Simulation summary

- Ga3AlPN3 (Pm), +1.6% uniaxial strain along [100]: PBEsol lowest optical phonon frequency at Γ (imaginary shown as negative) 93.50 1/cm
- LiSrZnF6 (P312), +1.5% biaxial strain in the (0001) plane: PBEsol (remark: without LO-TO splitting) highest optical phonon frequency at Γ 447 1/cm
- Ba₂SnO₄ (barium orthostannate) (Pbam, No. 55): HSE12 S-wave velocity of the polycrystalline material 2.493 km/s, Debye characteristic temperature from elastic data 325.9 K
- RhPt₂Zn (Cmmm, No. 65), -1.5% biaxial strain parallel to (001): OFR2 electronic DOS in a window of about ±0.2 eV centered on the Fermi energy 0.773 states/eV per atom, average v_F 5.028 10⁵ m/s, mean in-plane stress σ_∥ (positive = tensile) -6.759 GPa